{"formula": "SiOCH model surface of methylated a-SiO2 (2.8 Si-CH3/nm², 1.4 OH/nm²)", "case": "bis(cyclopentadienyl)cobalt adsorbed on a full inhibitor layer of (dimethylamino)trimethylsilane (bound by SiMe3(NMe2) + H* → SiC3H9* + C2H7N; 0.7 per nm²), cell footprint 1.45 nm²", "xc": "transition-state theory on r2SCAN+rVV10", "remark": "not checked against measurements; one patch of a glass that a learned potential made; the slab may have a lower form; with estimated vibrations", "activation energy of non-dissociative desorption at 250 °C (Arrhenius) [eV]": 0.48, "log10(ν_des / s⁻¹) for desorption of the intact molecule at 250 °C": 16.2, "log10(k_des/s⁻¹) for molecular desorption at 150 °C": 10.4, "log10(k_des/s⁻¹) for molecular desorption at 250 °C": 11.5, "log10(k_des/s⁻¹) for molecular desorption at 350 °C": 12.3}
{"formula": "fluorinated β-Ga2O3(010), with 11.6 F per nm²", "case": "reaction Ga(acac)3* → Ga vacancy + Ga(acac)3(g) at a top Ga atom (originally bonded to 3 F and 2 O), 1.37 nm² cell", "xc": "ωB97M-V//r2SCAN+rVV10", "remark": "not checked against measurements; a state may be metastable; crowded by its periodic images; the surface is metastable, as it has a lower form", "E_des of the etch product [eV]": 4.69}
{"formula": "C dopant on the N sublattice at the (21-30)-plane 180° domain wall in wurtzite AlN", "case": "inversion domain boundary (IDB*) stepping via migration of its kinks, kink spacing 2½ cells, -2% biaxial strain normal to the polar axis, q = -1, 81 Å² of wall per defect", "xc": "PBEsol on r2SCAN+rVV10 geometries", "remark": "not checked against measurements; uncorrected for its images' field, which can attract the wall", "defect binding energy at the domain wall, where positive values favour binding [eV]": 0.008, "absolute value of the defect energy difference between the two domains [eV]": 0.000}
{"formula": "amorphous Ta2O5 surface with an OH density of 4.7 nm⁻²", "case": "reaction O-H* + MoCl5 → O-MoCl4* + HCl at a full inhibitor layer of ethanol (bound by EtOH + OH* → C2H5O* + H2O; 4.7 per nm²), less one molecule per cell,, cell footprint 1.27 nm²", "xc": "rev-vdW-DF2//r2SCAN+rVV10", "remark": "not checked against measurements; a surface atom is drawn up, over an unknown barrier; one patch of a glass that a learned potential made; the slab has a lower form", "ΔE, separated reactants → adsorbed products [eV]": -1.17, "overall energy change of reaction from isolated reactants to isolated products [eV]": -0.99}
{"formula": "aqueous Sc-O scission with HCl as the etching species (Sc(OH)F(H2O)-OSc(OH)2(H2O) cluster for Sc2O3)", "case": "route starting with metal binding of the new group, in 1 M pre-associated etchant with 3 extra explicit solvent waters", "xc": "r2SCAN-D4/SMD//B3LYP-D4", "remark": "this method missed its lab check; the vibrations don't confirm a saddle; includes the metal's uptake of water; the metal may hold too few waters; forms with a further bridge, which can be much lower, were left out", "Gibbs energy of activation Δ‡G for TS1 measured from the isolated reactants (formation of the Sc-Cl bond, 25 °C) [kJ/mol]": -76.2}
{"formula": "dissociation of adsorbed N2H4 into adsorbed NH2NH and H on Mo(110) with 1.7 preadsorbed ethylbenzene molecules per nm²", "case": "1.75 nm² cell, PhEt: ethylbenzene", "xc": "harmonic transition-state theory on rev-vdW-DF2", "remark": "this method missed its lab check on clean surfaces' barriers; the search may have missed a lower arrangement of the layer", "log10(k1/s⁻¹), forward step, T = 200 °C": 10.3, "log10(k1/s⁻¹), forward step, T = 300 °C": 10.8, "log10(k1/s⁻¹), forward step, T = 400 °C": 11.1, "log10 of the reverse rate constant in s⁻¹ at 300 °C, per site at unit coverages": -2.5}
{"formula": "a-InGaZnO (In:Ga:Zn = 4:2:3)", "case": "O atom (bonded to 2 In and 1 Zn; 3.88 Å from the defect) at interstitial H (charge +1; as a hydroxyl; nearest metals Zn at 2.3 Å, Zn at 2.4 Å, In at 2.7 Å, In at 2.8 Å and Ga at 2.9 Å)", "xc": "DFT-r2SCAN", "remark": "such values missed their lab check; a learned potential made the glass; the structure isn't a minimum in HSE06; includes a lasting rearrangement of the glass", "C_Q(¹⁷O) [MHz]": 5.87, "quadrupolar asymmetry": 0.41}
{"formula": "4H-SiC(0001), with one OH on each top Si atom, after replacing 1.0 OH per nm² by Cl", "case": "0.98 nm² cell", "xc": "r2SCAN+rVV10", "remark": "from a provisional projection; on the hexagonally stacked one of this polytype's two terraces; the starting surface has a lower form", "mean Cl-Si ICOHP for added Cl bonded to 1 Si [eV]": -7.01, "mean Cl-Si bond order (ICOBI) for added Cl bonded to 1 Si": 0.82}
{"formula": "gas-phase electron-impact dissociative ionization RuI(CO)2 + e⁻ → CO⁺ + RuI(CO) + 2e⁻", "xc": "PBE0-D3(BJ)//ωB97X-D3(BJ)", "remark": "not checked against measurements; a ground state's spin is unsure", "thermodynamic threshold (T = 0 K) [eV]": 16.24}
{"formula": "bare W(110) versus amorphous SiO2 with 4.1 OH per nm²", "case": "initial uptake of HfI4 after the inhibitor trimethoxy(propyl)silane (100 Pa; a full layer wherever it stays), precursor at 10 Pa", "xc": "transition-state theory on optB88-vdW//r2SCAN+rVV10 (no better than guessing on published processes)", "remark": "r2SCAN+rVV10 missed its lab check on sticking probabilities; first steps on ideal surfaces, not a film's selectivity; one patch of a glass that a learned potential made; the limits are for a further step that takes 1 s or no time; the reference surface relaxed to a lower form; the slab has a lower form; this approach missed its lab check on selectivity", "lower limit of the common logarithm of the W(110)-to-SiO2 uptake-rate ratio at 150 °C": -5.5, "upper limit of log10(R_W(110)/R_SiO2) for uptake at 150 °C": -2.7}
{"formula": "a-InGaZnO (In:Ga:Zn = 4:1:1)", "case": "O atom (bonded to 3 In; 3.60 Å from the defect) at interstitial H (charge -1; as a hydroxyl; nearest metals In at 2.3 Å, Zn at 2.4 Å, In at 2.6 Å, In at 2.7 Å and In at 3.4 Å)", "xc": "DFT-r2SCAN", "remark": "such values missed their lab check; a learned potential made the glass; it may ionize in a larger cell; metals trap two of the electrons, and in HSE06 such forms are almost never as stable as charge +1; includes a lasting rearrangement of the glass", "C_Q(¹⁷O) [MHz]": 5.63, "quadrupolar asymmetry": 0.31}
{"formula": "gaseous Os(OH)", "case": "name: hydroxoosmium", "xc": "B2GP-PLYP-D3(BJ)//ωB97X-D3(BJ)", "remark": "not checked against measurements; includes a large, rough spin-orbit shift", "ionisation energy (vertical) [eV]": 8.42}
{"formula": "Ti_W–V_S complex in free-standing monolayer 2H-WS2", "xc": "DFT-HSE06", "remark": "such sites, shapes and spins missed their lab check", "shortest Ti–S bond length, charge state +1 [Å]": 2.36, "Bader charge of the Ti atom in charge state +1 [e]": 1.67, "shortest Ti–S bond length, charge state 0 [Å]": 2.29, "Bader charge of the Ti atom in charge state 0 [e]": 1.67, "spin magnetic moment per supercell, charge state -1 [μB]": 1, "shortest Ti–S bond length, charge state -1 [Å]": 2.36}
{"formula": "monoclinic HfO2", "sg": "P2_1/c, monoclinic", "case": "P at the O position, Wyckoff position 4e, coordinated by 3 Hf and 1 O at an average distance of 2.19 Å", "xc": "DD-RSH-CAM", "d_min(P–Hf), q = -1 [Å]": 2.39, "P off-site displacement, q = -1 [Å]": 0.89}
{"formula": "gas-phase dissociative electron attachment e⁻ + SiPhCl3 → SiPhCl2⁻ + Cl", "xc": "r2SCAN-D4//ωB97X-D3(BJ)", "remark": "not checked against measurements", "thermodynamic threshold (T = 0 K) [eV]": 2.48}
{"formula": "adsorbate-free Ru(0001) compared to AlN(0001) with its top-layer Al atoms fully covered by NH2 and NH3 in a 3:1 ratio", "case": "initial uptake of bis(ethylcyclopentadienyl)ruthenium after the inhibitor trimethoxy(propyl)silane (100 Pa; a layer with a one-molecule gap in each cell wherever it stays), precursor partial pressure 10 Pa", "xc": "transition-state theory on rev-vdW-DF2//r2SCAN+rVV10 (no better than guessing on published processes)", "remark": "this method missed its lab check on sticking probabilities; first steps on ideal surfaces, not a film's selectivity; this approach missed its lab check on selectivity; uptake on AlN may be too low", "orders of magnitude by which uptake on Ru(0001) is faster than on AlN at 150 °C": 37.0, "orders of magnitude by which uptake on Ru(0001) is faster than on AlN at 250 °C": 30.8, "orders of magnitude by which uptake on Ru(0001) is faster than on AlN at 350 °C": 26.5}
{"formula": "Si27C18O45H54 model of porous organosilicate glass (SiCOH) with two methyls for every three silicon atoms", "case": "reaction Si-CH3 + NH3 → Si-NH2 + CH4 of one molecule with one Si-CH3 bond, reactant state with the molecule at one bond selected as typical: 1.84 Å long, 3 O and 1 C on the attacked Si, 3 H and 1 Si on the outgoing C, whose other bonds lie at 111°, 111° and 112° to it", "xc": "r2SCAN+rVV10", "remark": "the glass is a bond-switching model", "net charge on the attacked Si by Bader partitioning [e]": 3.16, "QTAIM charge of the leaving C atom [e]": -0.76, "q_Bader(N of the molecule) [e]": -1.18, "Bader charge of the transferred hydrogen [e]": 0.42}
{"formula": "reaction SiC* → C* + Si* on Al-terminated γ-TiAl(110)", "xc": "rev-vdW-DF2", "TS C···Si distance (bond cleavage) [Å]": 2.95, "magnitude of the TS imaginary frequency with the slab atoms held fixed [cm^-1]": 81, "net atomic Bader charges summed over the adsorbate in the transition state [e]": -3.42, "zero-point energy contribution to the forward activation barrier [eV]": -0.02}
{"formula": "gas-phase reaction ZrCl3 → ZrCl2 + Cl", "xc": "a collision-limit estimate on PBE0-D3(BJ)", "remark": "not checked against measurements; a ground state's spin is unsure", "log₁₀ of the upper-bound high-pressure-limit rate coefficient in s⁻¹ at 200 °C": -39.1, "log₁₀ of the upper-bound high-pressure-limit rate coefficient in s⁻¹ at 300 °C": -29.3, "log₁₀ of the upper-bound high-pressure-limit rate coefficient in s⁻¹ at 400 °C": -22.4}
{"formula": "a-InGaZnO (In:Ga:Zn = 1:3:2)", "case": "O atom (bonded to 2 Ga and 2 Zn; 3.46 Å from the defect) at an O vacancy holding one H (charge +1; as H on metal; the missing O was bonded to 2 In and 1 Ga; nearest metals Ga at 1.8 Å, In at 2.1 Å, In at 2.2 Å, Ga at 3.1 Å and Ga at 3.2 Å)", "xc": "DFT-r2SCAN", "remark": "not checked against measurements; a learned potential made the glass; without the cell's charged background, about 0.2 eV higher per unit of positive charge; with the core hole its sign may differ", "O 1s XPS binding energy shift (initial-state approximation) referenced to the mean of all O sites in the defect-free film [eV]": 0.84, "initial-state chemical shift of the O 1s XPS binding energy from the same atom's defect-free value [eV]": 0.15}
{"formula": "the gas-phase dissociation AsH(NHMe)2 → As(NHMe)2 + H", "xc": "PBE0-D3(BJ)//ωB97X-D3(BJ)", "remark": "not checked against measurements", "dissociation energy at 0 K [eV]": 2.82}
{"formula": "amorphous Si3N4 with 4.3×10¹⁴ cm⁻² NH2 and 4.3×10¹⁴ cm⁻² NH", "case": "reaction [C5H9O2]* + Hf(NMe2)4 → NMe2* + [C5H9O2]Hf(NMe2)3 (Hf(NMe2)4 = tetrakis(dimethylamido)hafnium) at a full inhibitor layer of pivalic acid (bound by tBuCOOH + NH2* → C5H9O2* + NH3; 3.4 per nm²), less one molecule per cell,, lateral cell area 1.16 nm², under 10 Pa of gas", "xc": "transition-state theory on ωB97M-V//r2SCAN+rVV10", "remark": "not checked against measurements; from a constrained structure, not a true saddle; its edge-sharing tetrahedra may be unusually reactive; one patch of a glass that a learned potential made; the final products' energy is unknown; the slab has a lower form; with estimated vibrations", "lg(r_net / s⁻¹) per site, competing pathways excluded, T = 150 °C": -39.6, "lg(r_net / s⁻¹) per site, competing pathways excluded, T = 250 °C": -33.3, "lg(r_net / s⁻¹) per site, competing pathways excluded, T = 350 °C": -29.0}
{"formula": "electron-impact fragmentation of CFCl2 gas into the cation CFCl⁺ and the atomic anion Cl⁻", "xc": "B2GP-PLYP-D3(BJ)//ωB97X-D3(BJ)", "remark": "not checked against measurements", "thermodynamic threshold (T = 0 K) [eV]": 9.03}
{"formula": "O at an interstitial site in amorphous In-Zn oxide (In:Zn = 1:1 at. ratio)", "case": "where, in charge state 0, a peroxide bond joins an O lying 2.12 Å from Zn and 2.19 Å from In to an O lying 2.25, 2.34 and 2.55 Å from three In atoms", "xc": "DFT-HSE06", "remark": "a learned potential made the glass; not checked against measurements, and a related check on crystals missed; one site in one model; includes a lasting rearrangement of the glass", "(0/2-) level relative to the valence band maximum [eV]": 1.56}
{"formula": "an isolated pair of neutral Fe and Ga atoms", "case": "lowest electronic state found, head-on collision, by centre-of-mass energy", "xc": "scalar-relativistic Hartree-Fock", "remark": "not checked against measurements", "apsis of the collision at 1 eV [Å]": 2.163, "apsis of the collision at 3 eV [Å]": 1.907, "apsis of the collision at 10 eV [Å]": 1.568, "apsis of the collision at 30 eV [Å]": 1.282, "apsis of the collision at 100 eV [Å]": 1.001, "apsis of the collision at 300 eV [Å]": 0.763}
{"formula": "hexagonal La2O3", "sg": "P-3m1", "case": "Ti on La's site, in its lowest form at each charge", "xc": "DFT-HSE06", "remark": "the supercell may bias an open shell's anisotropy; not checked against measurements", "(+2/+1) charge transition level above the VBM at -1.5% hydrostatic volume change [eV]": 0.538, "(+2/+1) charge transition level above the VBM at +1.5% hydrostatic volume change [eV]": 0.592, "(+2/+1) charge transition level above the VBM at -2% biaxial strain in the (001) plane [eV]": 0.459, "(+2/+1) charge transition level above the VBM at +2% biaxial strain in the (001) plane [eV]": 0.566, "Fermi level above EV at which the stable charge state changes between +2 and +1, for the lowest-energy defect orientation at -1% strain under uniaxial stress along [100] [eV]": 0.540, "Fermi level above EV at which the stable charge state changes between +2 and +1, for the lowest-energy defect orientation at +1% strain under uniaxial stress along [100] [eV]": 0.587}
{"formula": "a-InGaZnO (In:Ga:Zn = 1:1:4)", "case": "Zn atom (neighbours O at 1.91, 1.99, 2.19, 2.22 and 2.39 Å; H at 2.02 Å; nearest metal Ga at 2.83 Å; 2.02 Å from the defect) at interstitial H (charge 0; as H on metal; nearest metals Zn at 1.7 Å, Zn at 2.0 Å, Zn at 3.0 Å, Zn at 3.2 Å and In at 3.3 Å)", "xc": "DFT-r2SCAN", "remark": "a learned potential made the glass; the structure isn't a minimum in HSE06; the isotropic part lacks core polarization; this form is never the stable one in HSE06", "⁶⁷Zn Fermi contact coupling constant [MHz]": -32.4, "smallest-magnitude principal value of the ⁶⁷Zn hyperfine tensor [MHz]": -26.1, "intermediate-magnitude principal value of the ⁶⁷Zn hyperfine tensor [MHz]": -31.1, "largest-magnitude principal component of the zinc-67 hyperfine interaction [MHz]": -40.0}
{"formula": "electron-induced heterolytic dissociation RuF(CO)3 → RuF(CO)2⁻ + CO⁺ in the gas phase", "xc": "ωB97M-V//ωB97X-D3(BJ)", "remark": "not checked against measurements; unsure, as CCSD(T) disagrees", "thermodynamic threshold (T = 0 K) [eV]": 12.89}
{"formula": "N on O's site in amorphous In-Ga oxide (In:Ga = 1:1)", "case": "at an O site originally bonded to Ga at 1.85 Å, Ga at 1.88 Å, Ga at 2.04 Å, Fermi level at the conduction band minimum, against ½N2 and ½O2", "xc": "HSE06 (relaxed in HSE06)", "remark": "a learned potential made the glass; not checked against measurements, and a related check on crystals missed; one site in one model", "E_form, charge state +1 [eV]": 4.74, "E_form, charge state 0 [eV]": 4.57, "E_form, charge state -1 [eV]": 3.77}
{"formula": "rhombohedral LaAlO3", "sg": "R-3c", "case": "Cu migration by the interstitial mechanism, path: the lowest for long-range travel, charge +1", "xc": "DFT-HSE06", "remark": "an unconfirmed saddle; not checked against measurements", "migration energy barrier [eV]": 1.19}
{"formula": "InGaZnO4 (amorphous, low density, 5.53 g/cm³)", "case": "Ga atom (bonded to 4 O; 3.61 Å from the defect) at interstitial H (charge -1; as a hydroxyl; nearest metals Ga at 2.4 Å, Zn at 2.5 Å, Zn at 2.5 Å, Zn at 2.9 Å and Ga at 3.1 Å)", "xc": "DFT-r2SCAN", "remark": "such values missed their lab check; a learned potential made the glass; it may ionize in a larger cell; metals trap two of the electrons, and in HSE06 such forms are almost never as stable as charge +1; includes a lasting rearrangement of the glass", "nuclear quadrupole coupling constant C_Q of ⁷¹Ga [MHz]": 7.4, "quadrupolar asymmetry": 0.77}
{"formula": "pristine W(110)", "case": "reaction HfCp(NMe2)3 → Hf(C5H5)(NMe2)2* + NMe2* (HfCp(NMe2)3 = (cyclopentadienyl)tris(dimethylamido)hafnium) at a full inhibitor layer of butyl(dimethylamino)dimethylsilane (bound by SiMe2(nBu)(NMe2) → SiC8H20N* + ½ H2; 2.0 per nm²), less one molecule per cell,, cell footprint 1.48 nm²", "xc": "r2SCAN+rVV10", "remark": "not checked against measurements; from a constrained structure, not a true saddle; the top may be a constrained point on the way into the layer", "energy of the transition state with respect to the separated reactants [eV]": -0.32, "barrier height measured from the adsorbed state [eV]": 0.66, "increase in TS energy caused by the inhibitor, relative to the uninhibited surface, each at its best site [eV]": 2.65}